Computed values

low cristobalite (silicon dioxide), (101) slab, 12.3 Å thick film | r2SCAN+D4 | E_vac − E_VBM: 8.67 eV; vs measured: SiO2 (amorphous): ionisation energy = 9.4 eV
FeRh2Sn (I4/mmm), neutral Fe vacancy, 32-atom cell, from the pure elements | GGA-PBEsol | formation enthalpy: 0.50 eV
Al3BP2As2 (Pmm2, orthorhombic), neutral phosphorus-on-boron antisite, relative to the pure elements, supercell of 72 atoms | HSE (remark: doubtful: it includes the strain energy of another functional's geometry) | formation enthalpy: 0.63 eV
Y4PdAg2Ga (R-3m, rhombohedral), (10-10) slab, 7.2 Å thick film | GGA-PBEsol | workfunction: 3.21 eV
ZrSnS3Se (Pmn21), In substituting for Sn, 1 in 4 | LDA (remark: doubtful: it includes the strain energy of another functional's geometry) | substitution energy: 0.39 eV
K2CdO2 (Pbcn), Ca substituting for K, 1 in 16 | AM05 | calculated widest DOS gap near the Fermi level E_F: 1.343 eV | calculated energy of the lowest unoccupied state relative to the highest occupied state: 0.000 eV
ScZr2Zn3 (P4/mmm, tetragonal) | PET-MAD-S 1.6 (machine-learned potential) | compression modulus: 92 GPa
Sc6Zn5Si (Cmmm, orthorhombic) | PET-OMAD-S (machine-learned potential) | Voigt–Reuss–Hill shear modulus: 45.23 GPa | VRH-averaged elastic modulus E: 114.2 GPa | Poisson's ratio (Hill): 0.262 | polycrystalline longitudinal elastic wave velocity v_l: 5.366 km s⁻¹ | transverse elastic wave velocity in the polycrystal: 3.047 km s⁻¹ | Debye temperature Θ_D from the average sound velocity: 386.7 K
MnPd14Cu (P4/mmm, tetragonal), substitutional zinc on the palladium site (site 4 of 5), on 1 of 28 sublattice sites | r²SCAN | D(E) averaged from about 0.4 eV below to about 0.4 eV above E_F: 1.101 states/eV per atom | spin polarization around the Fermi energy: -10.77 % | max. atomic spin moment m_s: 4.227 Bohr magnetons
LaRuSbO6 (P312), Bi substituting for Ru, 1 in 6 | vdW-DF2 | calculated energy of the lowest unoccupied state relative to the highest occupied state: 0.000 eV
Hg3SeTe2 (P3m1, trigonal), substitutional iodine on the tellurium site (site 3 of 4), on 1 of 16 sublattice sites | vdW-DF3-opt2 (remark: doubtful: it includes the strain energy of another functional's geometry) | substitution energy: -0.54 eV
SrO (strontia) (P63/mmc, hexagonal), (10-11) slab, 14.9 Å thick film | rVV10 | E_vac − E_VBM: 4.64 eV
Ga3Al3PAs5 (P1, triclinic), neutral missing gallium atom (site 2 of 3), 24-site supercell | HSE (remark: doubtful: the moment doesn't fit the electron count, so bands are partly filled on this k-mesh) | calculated widest DOS gap near the Fermi level E_F: 1.040 eV | calculated energy of the lowest unoccupied state relative to the highest occupied state: 0.000 eV | total magnetic moment per cell: 1.25 Bohr magnetons | max. atomic spin moment m_s: 0.284 Bohr magnetons
FeCoSi (P-62m, hexagonal) | r²SCAN | transverse elastic wave velocity in the polycrystal: 3.816 km s⁻¹ | Debye temperature Θ_D from the average sound velocity: 563.5 K
Zr4GaSnC2 (P-6m2, hexagonal), (11-20) slab, 6.6 Å thick film | LDA | D(E) averaged from about 0.2 eV below to about 0.2 eV above E_F: 0.699 states/eV per atom
Ca3Zn2Cd2 (Immm, orthorhombic) | r²SCAN | cell volume per atom: 26.2 Å³ per atom
BaMg6Al2 (P4/mmm, tetragonal) | GGA-PBEsol | compression modulus: 38 GPa
PbSn2Se2Te (P3m1, trigonal), (11-20) slab, 4.3 Å thick film | HSE | mean nearest-neighbour distance: 2.808 angstrom | vertical distance between the film's topmost and bottommost nuclei: 2.216 angstrom | shortest interatomic distance: 2.746 angstrom
La2Rh2In3 (C2/m, monoclinic), (100) slab, 4.7 Å thick film | r2SCAN+SOC | workfunction: 2.61 eV
SrPdZnGe2 (I-4m2, tetragonal), (100) slab, 4.3 Å thick film | HSE | D(E) averaged from about 0.2 eV below to about 0.2 eV above E_F: 0.403 states/eV per atom
NbSe5 (Cmcm), sheet, 3 layers | BEEF-vdW (remark: doubtful) | workfunction: 4.54 eV
CaYSeS (R3m, rhombohedral), neutral yttrium interstitial, relative to the pure elements, supercell of 28 atoms | optB88-vdW (remark: doubtful: it includes the strain energy of another functional's geometry) | formation enthalpy: 5.12 eV
Sc2Pt5Zn (Pbam, orthorhombic), (100) slab, 11.1 Å thick film | r2SCAN+SOC | workfunction: 3.99 eV
BaSrBiAt (R3m, rhombohedral) | HSE | cell volume per atom: 45.8 Å³ per atom